monoclinic CrYCl6 (space group C2); hybrid DFT (HSE06); calculated band gap Eg 4.0 eV
tetragonal Pt2LuSi2 (space group P4/nmm); DFT (r2SCAN); 5d orbital population per Lu atom (occupied states) 2.2; occupied Lu 5d band centre relative to EF -3.31 eV; 4f orbital population per Lu atom (occupied states) 14; occupied Lu 4f band centre relative to EF -5.45 eV; 5d orbital population per Pt atom (occupied states) 8.9; occupied Pt 5d band centre relative to EF -4.80 eV
tetragonal AuPt2Y5 (space group I4/mcm); DFT (r2SCAN); μ0M 0.047 T; spin polarization P at the Fermi energy -2 %
tetragonal ZnCu3La2Ge4 (space group P-4m2); DFT (r2SCAN); mean atomic volume 18 Å3/atom
cubic Mn2AgS4 (space group Fd-3m); DFT (r2SCAN); Ag 4d contribution to N(EF) in states per eV per Ag atom 0.10; Mn 3d contribution to N(EF) in states per eV per Mn atom 0.40; S 3p contribution to N(EF) in states per eV per S atom 0.38
tetragonal Y5GeS4 (space group I4/m); DFT (r2SCAN); imaginary part of the interband dielectric function at 0.5 eV 27; imaginary part of the interband dielectric function at 0.75 eV 8.0; imaginary part of the interband dielectric function at 1 eV 3.2; imaginary part of the interband dielectric function at 1.25 eV 1.7; imaginary part of the interband dielectric function at 1.5 eV 1.1; imaginary part of the interband dielectric function at 2 eV 3.2
orthorhombic In2S3 (space group Imm2); r2SCAN+rVV10; conduction-band density-of-states effective mass 0.21 m0; effective density of states for electrons at T = 300 K 2.4e+18 cm⁻³; E_CB2 − E_CB1 2.02 eV; hole effective mass mh* 1.2 m0; hole density-of-states effective mass 2.2 m0; valence-band effective DOS at 300 K 8.3e+19 cm⁻³
cubic Ni6Mg2N (space group Fm-3m); DFT (r2SCAN); imaginary part of the interband dielectric function at 0.5 eV 87; imaginary part of the interband dielectric function at 0.75 eV 89; imaginary part of the interband dielectric function at 1 eV 44; imaginary part of the interband dielectric function at 1.25 eV 20; imaginary part of the interband dielectric function at 1.5 eV 16; imaginary part of the interband dielectric function at 2 eV 11
rhombohedral Np3PaRb3S8 (space group R-3m); r2SCAN+rVV10; net spin moment 0.9 μ_B/atom
SrGa2As2 (space group R-3m); r2SCAN+rVV10; imaginary part of the interband dielectric function at 3 eV 14; imaginary part of the interband dielectric function at 5 eV 16
cubic PdFe4Ni4S8 (space group F-43m); DFT (r2SCAN); D(EF) 0.36 per eV per atom
TlIn3S5 (space group C2/m); DFT (r2SCAN); electron effective mass along [010] 0.36 m0; electron effective mass along [10−1] 0.92 m0; effective mass of electrons at an angle of 21° to the normal of the ab plane 5.8 m0
La2AgSn3 (space group Fmmm); DFT (r2SCAN); 5s orbital population per Sn atom (occupied states) 1.3; occupied Sn 5s band centre relative to EF -7.95 eV; 5p orbital population per Sn atom (occupied states) 2.9; occupied Sn 5p band centre relative to EF -2.74 eV
tetragonal RuY5 (space group P4/mmm); DFT (r2SCAN); E_form -0.1 eV per atom
Ba4SrFe3O12 (space group Im-3m); DFT (r2SCAN); ⟨μ_spin(Fe)⟩ including induced moments 3.56 μ_B
Tutton salt Rb2Ni(SeO4)2·6H2O; hybrid DFT (HSE06); calculated band gap Eg 5.6 eV